Computed values

SiBCN (amorphous, 8 at% H, model formula Si28B24N54C8H10), reaction B-N + H2O → B-OH + H-N of one molecule with one B-N bond, at one 1.43 Å bond picked as typical, with the attacked B bonded to 3 N, and the leaving N to 3 B at angles of 111° and 123° to the bond, in the product by r2SCAN+rVV10 (remark: the glass is a bond-switching model; the attacked bond doesn't fully break) => distance from the attacked B to the leaving N 1.62 Å, distance from the attacked B to the molecule's O 1.43 Å, distance from the molecule's O to the transferred H 3.23 Å, distance from the leaving N to the transferred H 1.03 Å